Computed values

crystal; symmetry; case; method; remark; DOS at EF [states/(eV atom)]
nickel monoaluminide; Pm-3m; C atoms randomly occupying interstitial sites, 11.8 per 100 host sites, initial site from a DFT search; LDA on PBEsol geometries; "the interstitials may not be on their most stable site; many interstitials left their starting site; the lattice partly rebuilt itself on relaxing; a cell changed shape, which a film might not allow; not fully relaxed"; 0.36
rhodium aluminide; Pm-3m; freestanding [100]-oriented nanowire, 1.16 nm in diameter,, wire stoichiometry Al12Rh12, 24 atoms in the 1D unit cell; DFT-r2SCAN; -; 0.366
TaN; Fm-3m; randomly placed Ta vacancies, 5.8 per 100 lattice sites, or 12% of the Ta sites; DFT-PBEsol; the perfect host distorts too; 0.29
calcium monosilicide; Cmcm; randomly distributed Ca vacancies, c = 6.2/100 per lattice site, or 12% relative to Ca sites only; LDA on PBEsol geometries; -; 0.32
IrAl; Pm-3m; randomly placed interstitial O atoms, 11.8 per 100 lattice sites; LDA on PBEsol geometries; "a cell changed shape, which a film might not allow; not fully relaxed"; 0.23
Ni2Al3; P-3m1; randomly placed interstitial O atoms, 3.0 per 100 lattice sites, begun on the site that a DFT search chose; DFT-PBEsol; "the interstitials may not be on their most stable site; many interstitials left their starting site"; 0.27
iridium; Fm-3m; P randomly substituted for Ir, 2.9 defects per 100 lattice sites; LDA on PBEsol geometries; -; 0.90
osmium; P63/mmc; freestanding [2-1-10]-oriented nanowire, 0.81 nm in diameter,, 10 atoms/cell; DFT-r2SCAN; "magnetic here, unlike the bulk, perhaps spuriously; functionals differ widely on its moments; its moments gain little, and may vanish with more k-points"; 0.996